Calculated properties

r²SCAN predicts that rhombohedral Zr3Au2C2(0001) (space group R-3m) (remark: on (0001), next to Au) has an energy barrier for dissociating gaseous H2O on the surface (r²SCAN) of 1.21 eV, a DFT-r2SCAN reaction barrier for H2O dissociation from the adsorbed molecular precursor of 1.47 eV and a transition-state energy ETS for dissociative adsorption of H2O (r²SCAN) of 1.21 eV. r²SCAN gives monoclinic Sn9As6OS2(132) (space group Cm) (remark: on the Sn5As2S2 side of (132), with the saddle 0.24 eV below the gas) an energy barrier for dissociating gaseous H2O on the surface (r²SCAN) of 0.00 eV. r²SCAN predicts that the (10-10) surface of MnN (space group P63/mmc) (remark: on (10−10), with the saddle 0.44 eV below the gas) has an energy barrier for dissociating gaseous H2O on the surface (r²SCAN) of 0.00 eV. r²SCAN predicts that trigonal Ta3Ge2C2(0001) (space group P-3m1) (remark: on (0001), next to Ge) has an energy barrier for dissociating gaseous H2O on the surface (r²SCAN) of 0.56 eV, a transition-state energy ETS for dissociative adsorption of H2O (r²SCAN) of 0.56 eV and an E_ads(dissociated H2O, adjacent fragments, r2SCAN) of -0.37 eV. r²SCAN predicts that the (001) surface of NiCu35Ge4 (space group Pmm2) (remark: on the Cu side of (001), next to Cu) has an energy barrier for dissociating gaseous H2O on the surface (r²SCAN) of 0.37 eV, a DFT-r2SCAN reaction barrier for H2O dissociation from the adsorbed molecular precursor of 0.93 eV, a transition-state energy ETS for dissociative adsorption of H2O (r²SCAN) of 0.37 eV and an E_ads(dissociated H2O, adjacent fragments, r2SCAN) of -0.62 eV. r²SCAN predicts that tetragonal Ir6ZnAl5(001) (space group P4/mmm) (remark: on the Ir side of (001), with the saddle 0.05 eV below the gas) has an energy barrier for dissociating gaseous H2O on the surface (r²SCAN) of 0.00 eV. r²SCAN predicts that the (001) surface of Hf7Au6Al2N5 (space group Cm) (remark: on the second side of (001), next to Au) has an energy barrier for dissociating gaseous H2O on the surface (r²SCAN) of 1.37 eV, a DFT-r2SCAN reaction barrier for H2O dissociation from the adsorbed molecular precursor of 1.66 eV and a transition-state energy ETS for dissociative adsorption of H2O (r²SCAN) of 1.37 eV. r²SCAN predicts that hexagonal Ni6BP2(11-21) (space group P-62m) (remark: on the NiB side of (11−21), next to Ni) has an energy barrier for dissociating gaseous H2O on the surface (r²SCAN) of 0.21 eV, a DFT-r2SCAN reaction barrier for H2O dissociation from the adsorbed molecular precursor of 0.83 eV, a transition-state energy ETS for dissociative adsorption of H2O (r²SCAN) of 0.21 eV and an E_ads(dissociated H2O, adjacent fragments, r2SCAN) of -0.70 eV. r²SCAN predicts that tetragonal Pd6AuAl(102) (space group I41/amd) (remark: on (102), with the saddle 0.08 eV below the gas) has an energy barrier for dissociating gaseous H2O on the surface (r²SCAN) of 0.00 eV. r²SCAN predicts that trigonal Ti3Ag2B4(0001) (space group P-3m1) (remark: on (0001), next to Ag) has an energy barrier for dissociating gaseous H2O on the surface (r²SCAN) of 1.27 eV, a DFT-r2SCAN reaction barrier for H2O dissociation from the adsorbed molecular precursor of 1.56 eV and a transition-state energy ETS for dissociative adsorption of H2O (r²SCAN) of 1.27 eV. r²SCAN gives tetragonal Ir3Si(201) (space group P4/mbm) (remark: on (201), next to Ir) an energy barrier for dissociating gaseous H2O on the surface (r²SCAN) of 0.18 eV, a DFT-r2SCAN reaction barrier for H2O dissociation from the adsorbed molecular precursor of 0.83 eV, a transition-state energy ETS for dissociative adsorption of H2O (r²SCAN) of 0.18 eV and an E_ads(dissociated H2O, adjacent fragments, r2SCAN) of -0.52 eV. r²SCAN gives rhombohedral Zr9Sn4N6(0001) (space group R-3m) (remark: on (0001), next to Sn) an energy barrier for dissociating gaseous H2O on the surface (r²SCAN) of 0.75 eV, a DFT-r2SCAN reaction barrier for H2O dissociation from the adsorbed molecular precursor of 0.86 eV, a transition-state energy ETS for dissociative adsorption of H2O (r²SCAN) of 0.75 eV and an E_ads(dissociated H2O, adjacent fragments, r2SCAN) of 0.09 eV.